compound	space group	theory	result
Al$_4$Ba$_3$Zn$_4$	I$\bar{4}$3m	r2SCAN	number of 5p electrons per barium atom in filled states 6.0; E$_F$-referenced center of mass of the occupied Ba 5p partial DOS -13.68 eV; number of 3d electrons per zinc atom in filled states 10; E$_F$-referenced center of mass of the occupied Zn 3d partial DOS -7.31 eV; number of 3p electrons per aluminum atom in filled states 3.1; E$_F$-referenced center of mass of the occupied Al 3p partial DOS -2.21 eV
Ga$_3$Rh$_4$Ti	P4/mmm	r2SCAN	number of 3d electrons per titanium atom in filled states 2.7; E$_F$-referenced center of mass of the occupied Ti 3d partial DOS -3.26 eV; number of 4d electrons per rhodium atom in filled states 8.4; E$_F$-referenced center of mass of the occupied Rh 4d partial DOS -3.38 eV; number of 4s electrons per gallium atom in filled states 1.0; E$_F$-referenced center of mass of the occupied Ga 4s partial DOS -8.21 eV